the reaction cyclo[C(CH2CH3)CH2CH2CHCH]* → EtCpH* + H* on Rh(100) (EtCpH: 1-ethylcyclopentadiene) was studied in harmonic transition-state theory on rev-vdW-DF2 (remark: this method missed its lab check on barriers), where its log10 of the forward rate constant in s⁻¹ at 200 °C equals 12.1, its log10 of the forward rate constant in s⁻¹ at 300 °C equals 12.2, its log10 of the forward rate constant in s⁻¹ at 400 °C equals 12.3 and its log10 of the reverse rate constant in s⁻¹ at 300 °C, per site at unit coverages equals 7.2.